{"compound": "RhPdSn(101) surface", "space_group": "Pnma, No. 62", "method": "DFT (r2SCAN)", "work function φ [eV]": 4.63}
{"compound": "VCo3Pd2", "space_group": "C2/m", "system": "(10-1) surface", "method": "DFT-PBEsol", "work function φ [eV]": 4.92}
{"compound": "Co3B", "space_group": "Cmcm", "system": "(011) surface", "method": "DFT (r2SCAN)", "work function φ [eV]": 4.91}
{"compound": "VMo", "space_group": "Imma", "system": "(112) surface", "method": "DFT (r2SCAN)", "work function φ [eV]": 4.67}
{"compound": "Co3Pt(110) surface", "space_group": "Pm-3m, No. 221", "method": "DFT (r2SCAN)", "work function φ [eV]": 4.63}
{"compound": "CoNiGaAs(120) surface", "space_group": "Pmn21, No. 31", "method": "DFT (r2SCAN)", "work function φ [eV]": 4.76}
{"compound": "Co2RuBe3(110) surface", "space_group": "C2/m, No. 12", "method": "DFT (r2SCAN)", "work function φ [eV]": 4.79}
{"compound": "FeNiAs(101) surface", "space_group": "P4/nmm, No. 129", "method": "DFT (r2SCAN)", "work function φ [eV]": 4.56}
{"compound": "Y3FeNi", "space_group": "C2/m", "system": "(20-3) surface", "method": "DFT (r2SCAN)", "work function φ [eV]": 2.80}
{"compound": "VRu3Si2(132) surface", "space_group": "Cmcm, No. 63", "method": "DFT (r2SCAN)", "work function φ [eV]": 4.72}
{"compound": "RbCdInBi2(101) surface", "space_group": "P2/m, No. 10", "method": "r2SCAN+rVV10", "work function φ [eV]": 3.28}
{"compound": "Ni12Al11Si", "space_group": "P4/mmm", "system": "(203) surface, no spin", "method": "DFT (r2SCAN)", "work function φ [eV]": 4.84}
{"compound": "Fe3Bi(10-10) surface", "space_group": "P63/mmc, No. 194", "method": "DFT (r2SCAN)", "work function φ [eV]": 4.21}
{"compound": "V3CoNi2Si3", "space_group": "P21/c", "system": "(20-1) surface", "method": "DFT (r2SCAN)", "work function φ [eV]": 4.64}
{"compound": "Mn3Si(10-10) surface", "space_group": "P63/mmc, No. 194", "method": "DFT (r2SCAN)", "work function φ [eV]": 4.42}
{"compound": "Sc2Co3Si", "space_group": "P63/mmc", "system": "(10-11) surface, no spin", "method": "DFT-PBEsol", "work function φ [eV]": 3.37}